Relaxed structures from a DFT study of (2,4-dimethylpentadienyl)(ethylcyclopentadienyl)ruthenium adsorbed on bare Co(0001)

They can include metastable forms and reference structures, such as a clean host or a free molecule. Learned potentials proposed many of the starting structures, and made any amorphous part.

A slab (C14Co112H20Ru, net moment 201.6 μB), relaxed in r2SCAN+rVV10 with the first 56 atoms held:
147
Lattice="13.0347 0 0 -6.5174 11.2884 0 0 0 30" pbc="T T F"
Co 3.724 0.537 5
Co 10.242 0.537 5
Co -0.466 1.344 5
Co 6.052 1.344 5
Co 1.862 2.15 5
Co 8.38 2.15 5
Co 4.19 2.957 5
Co 10.707 2.957 5
Co 0 3.763 5
Co 6.517 3.763 5
Co 2.328 4.569 5
Co 8.845 4.569 5
Co -1.862 5.375 5
Co 4.655 5.375 5
Co 0.466 6.182 5
Co 6.983 6.182 5
Co -3.724 6.988 5
Co 2.793 6.988 5
Co -1.397 7.794 5
Co 5.121 7.794 5
Co 0.931 8.601 5
Co 7.448 8.601 5
Co -3.259 9.407 5
Co 3.259 9.407 5
Co -0.931 10.213 5
Co 5.586 10.213 5
Co -5.121 11.02 5
Co 1.397 11.02 5
Co 5.121 0.269 7.001
Co 11.638 0.269 7.001
Co 0.931 1.075 7.001
Co 7.448 1.075 7.001
Co 3.259 1.881 7.001
Co 9.776 1.881 7.001
Co -0.931 2.688 7.001
Co 5.586 2.688 7.001
Co 1.397 3.494 7.001
Co 7.914 3.494 7.001
Co 3.724 4.3 7.001
Co 10.242 4.3 7.001
Co -0.466 5.107 7.001
Co 6.052 5.107 7.001
Co 1.862 5.913 7.001
Co 8.38 5.913 7.001
Co -2.328 6.719 7.001
Co 4.19 6.719 7.001
Co 0 7.526 7.001
Co 6.517 7.526 7.001
Co -4.19 8.332 7.001
Co 2.328 8.332 7.001
Co -1.862 9.138 7.001
Co 4.655 9.138 7.001
Co 0.466 9.945 7.001
Co 6.983 9.945 7.001
Co -3.724 10.751 7.001
Co 2.793 10.751 7.001
Co 8.372 2.15 9.046
Co 6.517 3.769 9.047
Co 2.351 4.604 9.011
Co 6.996 6.187 9.05
Co 0.942 8.604 9.049
Co -3.249 9.42 9.046
Co 10.262 0.543 9.064
Co 3.734 0.559 9.101
Co 6.051 1.345 9.068
Co -0.46 1.352 9.072
Co 1.873 2.131 9.052
Co 4.167 2.947 9.089
Co 10.689 2.974 9.051
Co -0.009 3.779 9.079
Co 8.866 4.572 9.077
Co -1.844 5.364 9.129
Co 4.672 5.383 9.058
Co 0.465 6.165 9.085
Co -3.698 6.989 9.055
Co 2.804 7.002 9.06
Co -1.385 7.786 9.052
Co 5.132 7.799 9.051
Co 7.455 8.613 9.059
Co 3.268 9.417 9.058
Co -0.92 10.229 9.061
Co 5.601 10.22 9.087
Co -5.105 11.025 9.083
Co 1.409 11.024 9.057
Co 1.481 3.526 10.902
Co -1.836 9.124 10.942
Co 5.145 0.281 11.042
Co 7.455 1.069 10.976
Co 9.768 1.866 10.959
Co -0.978 2.697 10.994
Co 5.59 2.708 10.968
Co 7.909 3.487 10.962
Co 3.744 4.307 10.976
Co 6.054 5.112 10.982
Co 1.878 5.918 10.981
Co 8.358 5.929 10.952
Co -2.302 6.745 11.033
Co 4.207 6.722 10.983
Co 0.044 7.546 10.959
Co 6.523 7.54 10.977
Co -4.184 8.329 10.951
Co 2.339 8.33 10.985
Co 4.641 9.111 10.968
Co 0.479 9.95 10.978
Co 7.011 9.959 11.032
Co -3.688 10.737 10.992
Co 2.8 10.75 10.987
Co 11.641 0.255 11.053
Co 0.872 1.069 11.051
Co 10.214 4.292 11.114
Co 3.21 1.883 11.205
Co -0.435 5.111 11.182
C 0.176 0.081 12.731
C 3.649 0.472 12.722
C -1.934 5.574 12.805
Ru 0.407 3.06 12.924
H -2.117 6.672 12.934
H -3.48 10.852 12.934
H 5.584 11.267 12.901
H 4.708 0.269 12.999
H 7.06 10.335 12.993
C 10.019 4.686 13.229
C 3.145 1.68 13.341
H 8.977 4.988 13.254
H 5.135 2.53 13.509
C -0.695 5.044 13.452
H 7.801 3.014 13.737
C 0.584 1.062 13.809
H 0.063 5.739 13.794
H 9.868 1.672 14.033
C 1.825 1.76 13.959
C 4.157 2.596 13.994
H 3.836 3.639 13.963
C 10.528 3.671 14.056
C -1.114 3.9 14.255
C 9.719 2.572 14.653
C 8.226 2.859 14.735
H 11.766 0.815 14.905
H 1.89 2.27 14.926
H 4.282 2.309 15.047
C -0.195 0.838 15.09
H 7.698 2.015 15.182
H -0.627 3.599 15.18
H 8.02 3.75 15.334
H -6.435 11.151 15.51
H 10.121 2.321 15.64
H 0.014 1.593 15.85
